Task: estimate the HSE06-D3(BJ)//r²SCAN+rVV10 with a ωB97M-V cluster correction result for the etch step (*O)3Si(OH) + HF(g) + H2O(g) → (*O)2SiF(OH) + *OH + H2O(g) (HF breaking the Si-O back bond, with H2O as the proton's relay) on amorphous SiO₂ with a surface concentration of 1.4 free –OH sites/nm² (surface Si with pre-reaction bonds to O of 1.62, 1.63, 1.65 and 1.66 Å, of which the 1.66 Å one breaks, lateral cell area 1.45 nm²) (remark: not checked against measurements; one patch of a glass that a learned potential made; one site of one small amorphous model; the surface is metastable, as it has a lower form).
Answer: reaction energy (from the separated reactants to the adsorbed products, before desorption) -2.61 eV

Q: What does B2GP-PLYP-D3(BJ)//ωB97X-D3(BJ) give for the gas-phase dissociative ionization e⁻ + EtCOOH → CH2C(O)OH + CH3⁺ + 2 e⁻ (parent molecule: propionic acid) (remark: this method's mean absolute error is over its lab check's limit)?
A: The thermochemical threshold energy at 0 K is 13.36 eV.

Q: What does RPBE on rescaled rev-vdW-DF2 geometries give for Ag substituting for one Rh atom at a depth of 2.2 Å in Rh(111) (remark: the same calculation in rev-vdW-DF2 missed its lab check on pure metals)?
A: The substitution energy (Ag taken from solid Ag, Rh returned to solid Rh) is 1.14 eV and the segregation energy (from the like site 4.3 Å deep, negative if this site is favored) is -0.08 eV.

Task: estimate the B2GP-PLYP-D3(BJ)//ωB97X-D3(BJ) result for the gas-phase ion-pair formation e⁻ + Si(OMe)3(OEt) → Si(OMe)3⁺ + OEt⁻ + e⁻ (remark: not checked against measurements).
Answer: thermochemical threshold energy at 0 K 9.68 eV

Task: estimate the HSE06 ΔSCF on r²SCAN geometries result for an O atom (neighbours Zn at 1.86 Å (which has 3 O), Zn at 1.93 Å (4 O), In at 2.05 Å (5 O)) in amorphous InGaZnO₄ with a low mass density of 4.75 g cm⁻³ (pristine, quenched model 1) (remark: not checked against measurements; a learned potential made the glass).
Answer: core-level O 1s binding-energy shift (relative to its element's mean in the defect-free film) -0.17 eV

Task: estimate the r²SCAN ΔSCF result for a complex of interstitial O and interstitial O (Oᵢ–Oᵢ) in β-Si₃N₄ (charge 0, on the N site with 3 Si at 1.73 to 1.74 Å, atom: O with 2 Si at 1.58 to 1.83 Å, part of the defect) (remark: such values missed their lab check).
Answer: core-level O 1s binding-energy shift (relative to O on N's site at charge +1) -3.31 eV, initial-state part of the O 1s shift (relative to O on N's site at charge +1) -3.40 eV and final-state (screening) part of the O 1s shift (relative to O on N's site at charge +1) 0.09 eV

Task: estimate the r²SCAN result for an In atom (bonded to 4 O and 1 H; to 5 O without the defect; 1.79 Å from the defect) at an O vacancy holding one H (charge -1; as H on metal; the missing O was bonded to 2 In and 2 Zn; nearest metals Zn at 1.9 Å, In at 1.9 Å, Zn at 2.3 Å, In at 2.6 Å and Zn at 3.7 Å) in amorphous 2:1:3 indium-gallium-zinc oxide (remark: such values missed their lab check, which had only other elements; a learned potential made the glass; it may ionize in a larger cell; metals trap two of the electrons, and in HSE06 such forms are almost never as stable as charge +1).
Answer: quadrupole coupling C_Q of ¹¹⁵In -251 MHz and field-gradient asymmetry η 0.67

Task: estimate the transition-state theory on r²SCAN+rVV10 result for the reaction Hf(NMe2)4 → Hf(NMe2)3* + NMe2* (with further changes of bonds; Hf(NMe2)4 = tetrakis(dimethylamido)hafnium) on hydroxyl-covered wurtzite ZnO(0001) (bridging OH coverage 5.6 nm⁻²) (A = 1.08 nm², P = 10 Pa) (remark: this method missed its lab check on sticking probabilities; crowded by its periodic images; includes a rearrangement of the surface; the polar slab has an unscreened field; the saddle may be that of another motion; with estimated vibrations).
Answer: Arrhenius activation energy of the reaction from the adsorbed state (250 °C) 0.47 eV, log10 of the prefactor of the reaction from the adsorbed state in s⁻¹ (250 °C) 12.4 and log10 of the rate constant of the reaction from the adsorbed state in s⁻¹ (250 °C) 7.8

Task: estimate the HSE06 on r²SCAN geometries result for a Ga atom (neighbours O at 1.81, 1.83 and 1.86 Å; H at 1.66 Å; nearest metal Zn at 3.02 Å; 1.63 Å from the defect) at an O vacancy holding one H (charge +1; as H on metal; the missing O was bonded to 1 In, 1 Ga and 1 Zn; nearest metals Ga at 1.6 Å, Zn at 2.0 Å, In at 2.4 Å, Zn at 3.5 Å and Zn at 3.7 Å) in amorphous In-Ga-Zn oxide (In:Ga:Zn = 2:1:2) (remark: such values missed their lab check; a learned potential made the glass; the sign means little, as η is near 1).
Answer: quadrupole coupling C_Q of ⁷¹Ga -14.1 MHz and field-gradient asymmetry η 0.93

Q: What does r²SCAN+rVV10 give for a C atom (in C4H9S; bonded to 2 H, C and S) of reacted BuSH (split into C4H9S (on Zr) and H (on O)) on ZrO₂(-111) (monoclinic, hydroxylated, bridging OH at 4.5 nm⁻²) (surface coverage 0.75 nm⁻²) (remark: other products may be lower)?
A: The bond length C-H is 1.09 Å, the bond length C-C is 1.52 Å, the bond length C-S is 1.83 Å and the height above the adsorbate-free surface's top heavy atom is 2.0 Å.

Task: estimate the transition-state theory on HSE06-D3(BJ)//r²SCAN+rVV10 result for the reaction O-H* + MoO2Cl2 → O-MoO2Cl* + HCl (first ligand exchange) on Ge(100) (2×1) dimer surface, one OH and one H per dimer, OH on the same-side atom of successive dimers (1.28 nm² slab cell) (remark: r2SCAN+rVV10 missed its lab check on barriers).
Answer: log10 of the rate of crossing the barrier in s⁻¹ (from the gas at 1 Torr, per free site, 400 °C) 4.4, log10 of the rate constant of crossing the barrier in s⁻¹ (from the adsorbed state, 100 °C) 4.6, log10 of the rate constant of crossing the barrier in s⁻¹ (from the adsorbed state, 200 °C) 6.3, log10 of the rate constant of crossing the barrier in s⁻¹ (from the adsorbed state, 300 °C) 7.5 and log10 of the rate constant of crossing the barrier in s⁻¹ (from the adsorbed state, 400 °C) 8.3

Q: What does HSE06 on r²SCAN geometries give for an O atom (bonded to 3 Ga; 2.80 Å from the defect) at an O vacancy holding one H (charge +1; as H on metal; the missing O was bonded to 3 Ga; nearest metals Ga at 1.7 Å, Ga at 1.9 Å, Ga at 2.1 Å, Ga at 3.3 Å and Ga at 3.4 Å) in amorphous Ga2O3 (remark: such values missed their lab check; a learned potential made the glass)?
A: The quadrupole coupling C_Q of ¹⁷O is 6.71 MHz.

Q: What does PBEsol + Landauer transport give for Co substituting for Si at the (011) twin boundary in C54 TiSi2 (0.88 solute atoms per nm², with a the shortest axis and c the longest) (remark: the same calculation in r2SCAN missed its lab check on pure metals' clean boundaries; what a magnetic solute adds depends strongly on the functional; the functionals differ on the solute's moment; may not be converged)?
A: The specific resistance added to the clean boundary's is 0.344 fΩ m², the specific resistance is 1.13 fΩ m², the mean electron reflection probability is 40.8 % and the Landauer conductance per area is 0.3619 ×10¹⁵ S/m².

Task: estimate the ωB97M-V//r²SCAN+rVV10 result for the reaction O-H* + HfCl4 → O-HfCl3* + HCl at a full inhibitor layer of butylamine (bound by BuNH2 + OH* → C4H10N* + H2O; 4.2 per nm²), less one molecule per cell, on amorphous HfO₂ surface with an OH density of 6.7 nm⁻² (lateral cell area: 1.19 nm²) (remark: not checked against measurements; one patch of a glass that a learned potential made; the separated products may be too high).
Answer: reaction energy (from the separated reactants to the separated products) -1.16 eV

Q: What does RPBE + Boltzmann transport give for MgAu2Ga in P63/mmc (remark: the same calculation in r2SCAN missed its lab check)?
A: The phonon-limited resistivity at 295 K (along a) is 8.59 μΩ cm, the phonon-limited resistivity at 295 K (along c) is 29.4 μΩ cm and the phonon-limited resistivity at 295 K (averaged over directions) is 11.2 μΩ cm.

Q: What does r²SCAN ΔSCF give for a Ga atom (neighbours O at 1.83, 1.83, 1.85 and 1.91 Å; nearest metal In at 3.00 Å; 2.47 Å from the defect) at interstitial H (charge +1; as a hydroxyl; nearest metals Ga at 2.3 Å, Zn at 2.5 Å, Ga at 2.5 Å, Ga at 2.5 Å and Zn at 2.8 Å) in amorphous 1:4:1 indium-gallium-zinc oxide (remark: not checked against measurements; a learned potential made the glass; without the cell's charged background, about 0.2 eV higher per unit of positive charge)?
A: The core-level Ga 2p binding-energy shift (relative to its element's mean in the defect-free film) is 0.05 eV.

Q: What does transition-state theory on optB88-vdW//r²SCAN+rVV10 give for MoO2Cl2 adsorbed on a full inhibitor layer of trimethoxy(propyl)silane (bound by Si(nPr)(OMe)3 + H* → SiC5H13O2* + CH4O; 2.0 per nm²) on amorphous TiO₂ surface with an OH density of 4.1 nm⁻² (A = 1.46 nm², P = 10 Pa) (remark: not checked against measurements; one patch of a glass that a learned potential made; with estimated vibrations)?
A: The log10 of the equilibrium fractional coverage by the intact molecule, ignoring reactions (400 °C) is -3.2.

Q: What does HSE06 on r²SCAN geometries give for an O atom (bonded to 2 In and 2 Zn; 3.53 Å from the defect) at an O vacancy holding one H (charge +1; as H on metal; the missing O was bonded to 2 In and 2 Zn; nearest metals Zn at 1.8 Å, In at 2.1 Å, In at 2.3 Å, Zn at 2.5 Å and In at 3.1 Å) in amorphous 1:1:2 indium-gallium-zinc oxide (remark: such values missed their lab check; a learned potential made the glass)?
A: The quadrupole coupling C_Q of ¹⁷O is -3.71 MHz.

Q: What does RPBE//r²SCAN+rVV10 give for the etch step *AlCl + *O + HF(g) + HF(g) → *AlCl-F + *O-H + HF(g) (HF splitting its H-F bond over AlCl and O, with a second HF as the proton's relay) on chlorinated α-Al2O3(0001), with 5.1 terminal Cl and 5.1 bridging OH per nm² (1.37 nm² cell) (remark: not checked against measurements)?
A: The co-adsorption energy of both molecules before reaction (negative if bound) is 0.07 eV, the reaction energy (from the separated reactants to the separated products) is 0.02 eV, the reaction energy (from the separated reactants to the separated products, at the best site found) is -0.10 eV, the reaction energy (from the separated reactants to the adsorbed products, before desorption) is -0.04 eV and the desorption energy of the gaseous product is 0.06 eV.

Q: What does optB88-vdW//r²SCAN+rVV10 give for the reaction SiMe2(NMe2)2 → C6H17N2Si* + H* (by C-H scission; SiMe2(NMe2)2 = bis(dimethylamino)dimethylsilane) on bare Co(0001) surface (lateral cell area: 0.84 nm²) (remark: not checked against measurements)?
A: The reaction energy (from the separated reactants to the adsorbed products, with the surface annealed) is -1.27 eV.

Task: estimate the HSE06 on r²SCAN+rVV10 geometries result for gadolinium- and titanium-doped Pca2_1 HfO₂ with the two dopants on 6.25% and 3.12% of the cation sites respectively and 1.56% of the O sites vacant for charge compensation (fully relaxed, single Hf₂₉Gd₂TiO₆₃ SQS) (remark: not checked against measurements; 4f levels left out).
Answer: calculated band gap (counting any defect levels) 4.3 eV

Q: What does r²SCAN give for monoclinic HfO₂, space group P21/c, doped with yttrium (12.5% of cation sites) and containing 3.12% compensating oxygen vacancies (epitaxially strained to the (111) plane of the polar phase at +2% biaxial strain, in its own lowest-energy orientation, single Hf₂₈Y₄O₆₂ SQS) (remark: not checked against measurements)?
A: The shortest edge of the pseudocubic cell is 5.014 Å, the middle edge of the pseudocubic cell is 5.158 Å and the longest edge of the pseudocubic cell is 5.326 Å.

Task: estimate the r²SCAN result for an ordered alloy with Zn on 1 of 16 Si sites in Si in Fd-3m (neutral Si15Zn cell of symmetry F-43m, in tension along [111], other stresses relaxed).
Answer: true tensile stress (at 15% tensile strain) 18.2 GPa, true tensile stress (at 17.5% tensile strain) 19.6 GPa, true tensile stress (at 20% tensile strain) 19.7 GPa and true tensile stress (at 22.5% tensile strain) 19.1 GPa

Task: estimate the scalar-relativistic CCSD(T) result for an isolated P⁰–Pt⁰ atom pair (lowest-lying state found, central collision (b = 0), energy in the centre-of-mass frame) (remark: not checked against measurements; lacks spin-orbit coupling, which matters here).
Answer: distance of closest approach (at 1 eV) 1.627 Å, distance of closest approach (at 3 eV) 1.573 Å, distance of closest approach (at 10 eV) 1.452 Å, distance of closest approach (at 30 eV) 1.278 Å and distance of closest approach (at 100 eV) 1.045 Å